- Au1 Ir1 Mn2 [P4/mmm]: r2SCAN meta-GGA E_f -0.42 eV per atom
- Fe7 Ge6 Mn3 [P-62m]: r2SCAN meta-GGA E_f -0.04 eV per atom
- ordered LaAs0.25P0.75 [Pm-3m]: r2SCAN+rVV10 E_f -1.82 eV per atom
- gallium monoxide [Imm2]: r2SCAN meta-GGA E_f -1.73 eV per atom
- As4 Sc3 Zr1 [Pm-3m]: r2SCAN meta-GGA E_f -1.53 eV per atom
- Ga3 O24 Pt1 Sc12 [P-1]: HSE06 hybrid DFT E_f -3.16 eV per atom
- LaPdGe [P63/mmc]: r2SCAN meta-GGA E_f -0.99 eV per atom
- silver [C2/m]: DFT (PBEsol) E_f 0.07 eV per atom
- PbTb2I2 [P-3m1]: r2SCAN+rVV10 E_f -1.26 eV per atom
- Au2 Tm1 [I4/mmm]: r2SCAN meta-GGA E_f -0.97 eV per atom
- Al1 F1 Na2 O5 W1 [Imma]: r2SCAN meta-GGA E_f -2.61 eV per atom
- Be1 Mg1 Te4 Zn2 [Pmn2_1]: r2SCAN+rVV10 E_f -0.62 eV per atom